When the second intermediate in the aqueous cleavage of the Ti-O bond of TiF3-OSi(OH)3 (a cluster model of a silicate of Ti) by H3PO4 (3 further explicit waters, etchant at 1 mol/L, a path on which the metal first binds the new group; at this point: with the bond whole and a new group other than water on the metal) is calculated with ωB97M-V/SMD//B3LYP-D4, the Wiberg bond order (WBO) of the titanium–oxygen bond to the leaving group is 0.26, the net atomic charge of the titanium centre from intrinsic atomic orbitals is 1.63 e and the leaving O atom charge (IAO) is -0.87 e.